formula; system; functional; remark; result
TiN (100), bare; "reaction [C5H7O2]* + Ru(PhEt)(Et-chd) → [C5H7O2]Ru(PhEt)* + Et-chd (Ru(PhEt)(Et-chd) = (1-ethyl-1,4-cyclohexadiene)(ethylbenzene)ruthenium) at a full inhibitor layer of acetylacetone (enol) (bound by Hacac → C5H7O2* + ½ H2; 3.4 per nm²), less one molecule per cell,, 1.78 nm² cell, gas at 10 Pa"; transition-state theory on r2SCAN+rVV10; "not checked against measurements; a higher saddle may lie on the way; from a constrained structure, not a true saddle; with estimated vibrations"; log10 of the reaction probability per collision (250 °C) -21.2
pristine W(110); "reaction [C2H3O2]* + WCl5 → Cl* + [C2H3O2]WCl4* at a full inhibitor layer of acetic acid (bound by AcOH → C2H3O2* + ½ H2; 7.4 per nm²), 1.48 nm² cell, gas at 10 Pa"; transition-state theory on r2SCAN+rVV10; "not checked against measurements; from a constrained structure, not a true saddle; with estimated vibrations"; log10 of the reaction probability per collision (400 °C) -25.8
pristine Mo(110); "reaction OctSH → C8H17S* + H* (by S-H scission; OctSH = 1-octanethiol), 1.54 nm² cell, gas at 10 Pa"; transition-state theory on r2SCAN+rVV10; "this method missed its lab check on sticking probabilities; an upper limit; no saddle was found"; log10 of the reaction probability per collision (250 °C) 0.0
model SiOCH: methylated a-SiO₂, 2.8 Si-CH₃ nm⁻², 1.4 OH nm⁻²; reaction O-H* + Ti(NMe2)4 → O-Ti(NMe2)3* + HNMe2 (Ti(NMe2)4 = tetrakis(dimethylamido)titanium), 1.45 nm² cell, gas at 10 Pa; transition-state theory on HSE06-D3(BJ)//r2SCAN+rVV10; "r2SCAN+rVV10 missed its lab check on sticking probabilities; an upper limit; no saddle was found; one patch of a glass that a learned potential made; the slab may have a lower form"; log10 of the reaction probability per collision (250 °C) 0.0